First-principles data

Within PBEsol+D3(BJ), InGa3As4 (space group R3m) (remark: doubtful: it includes the strain energy of another functional's geometry) is found to have an enthalpy of formation of -0.21 eV per atom.
Within DFT-PBEsol, In2ScAsS3 (space group Cm) is found to have an enthalpy of formation of -0.74 eV per atom.
Within SOGGA, hexagonal ordered Ta0.5Nb0.5C (space group P-6) is found to have an enthalpy of formation of -0.10 eV per atom.
Within MACE-MPA-0 (machine-learned potential), cubic Ti6In2ON (space group Fm-3m) is found to have an enthalpy of formation of -1.06 eV per atom.
Within DFT-PBEsol, SrGaAlSe4 (space group P4/nbm) is found to have an enthalpy of formation of -1.15 eV per atom.
cubic lanthanum dihydride was studied in DFT-r2SCAN, where its enthalpy of formation equals -0.74 eV per atom. In experiments on LaH2 (Fm-3m), the formation enthalpy is -208 kJ/mol (298 K).
Na6OSe2 (space group P-3m1) was studied in SevenNet-l3i5+D3(BJ) (machine-learned potential), where its enthalpy of formation equals -1.17 eV per atom.
trigonal Sn3PtS3Se5 (space group P3m1) was studied in DFT-r2SCAN (remark: doubtful: it includes the strain energy of another functional's geometry), where its enthalpy of formation equals -0.43 eV per atom.